{"compound": "LaVN2F2", "space_group": "Imma, No. 74", "system": "(110) face, thickness t = 8.0 Å", "method": "GGA-PBEsol", "VBM depth below vacuum [eV]": 5.48}
{"compound": "boron phosphide", "space_group": "P63/mmc, No. 194", "system": "2D slab, 2 ML", "method": "LDA", "VBM depth below vacuum [eV]": 5.36}
{"compound": "Ga2AlSb3", "space_group": "I-4m2", "system": "(100) surface, 6.6 Å film", "method": "PBE+D4", "VBM depth below vacuum [eV]": 4.75}
{"compound": "delafossite LaCuO2", "space_group": "R-3m", "system": "(10-10) surface, 6.7 Å film", "method": "GGA-PBE", "VBM depth below vacuum [eV]": 4.08}